First-principles data

## the gas-phase ligand exchange MoF5 + Al(CH3)2Cl → MoClF4 + Al(CH3)2F
ωB97X-D3(BJ) results
length of the newly formed Mo–Cl bond in the first product: 2.21 Å
Mayer's bond order for the new molybdenum-chlorine bond in the first-listed product: 1.17
Hirshfeld charge of Mo in the first product: 0.98 e
length of the newly formed Al–F bond in the second product: 1.67 Å
Mayer bond order (MBO) of the newly formed Al–F bond in the second product: 1.06
q(Al) (Hirshfeld, second product): 0.65 e

## transition structure for formation of MoO(CH3)Cl3 and Al(CH3)2Cl via gas-phase ligand exchange of MoOCl4 with Al(CH3)3, reaction step 2 of 2 on the singlet potential energy surface
ωB97X-D3(BJ) results
r(Mo–Cl) of the scissile bond: 2.80 Å
bond order (Mayer) of the Mo–Cl bond broken on going from reactants to products: 0.40
r(Al–C) of the scissile bond: 2.33 Å
bond order (Mayer) of the Al–C bond broken on going from reactants to products: 0.26
separation of the molybdenum and carbon atoms between which the reaction forms a bond: 2.26 Å
MBO of the Mo–C bond that forms in the reaction: 0.89